We ran SOGGA on Ta incorporated on the Sc sublattice in AlGaSc [P-6m2, hexagonal] (1 in every 12 substituted) and found that its density of states within about 0.4 eV of the Fermi energy is 0.358 states/eV per atom.